Simulation summary

Compound & Symmetry & Theory & Crystallographic density Dx [g/cc] & Mean nearest-neighbour (NN) spacing [angstrom] & Unit-cell edge length a [angstrom] & b lattice parameter [angstrom] & c-axis lattice parameter [angstrom] & Average distance from Sb to its 6 nearest neighbors [angstrom] \\
\hline
orthorhombic Cs2Li4BiSb & Pmm2 & r²SCAN & 3.939 & 3.027 & 4.865 & 7.602 & 7.116 & 2.822 \\